Computed values

Crystal & Case & Theory & Density of states within about 0.4 eV of the Fermi energy [states/eV per atom] \\
\hline
lacunar spinel GaTa4Se8 & neutral missing Se atom (3-fold site), 26-site supercell & r²SCAN & 0.320 \\